rVV10 predicts that PdTi2GeSi2 (P4mm) (at 4 GPa) has a DOS within ~0.4 eV of E$_F$ of 0.746 states/eV per atom. PBE predicts that NbHfN$_2$ (Imma) (pressurized to 2.5 GPa) has a DOS within ~0.4 eV of E$_F$ of 0.360 states/eV per atom. PBE predicts that V$_2$MoNbO$_8$ (Pmmm) has a DOS within ~0.4 eV of E$_F$ of 0.520 states/eV per atom, a spin polarization P close to the Fermi level of 60.72 % and a highest spin magnetic moment among all atomic sites of 1.264 μ_B. PBEsol gives TiV2NbO8 (Pmmm) a DOS within ~0.4 eV of E$_F$ of 0.468 states/eV per atom, a spin polarization P close to the Fermi level of 79.66 % and a highest spin magnetic moment among all atomic sites of 1.096 μ_B.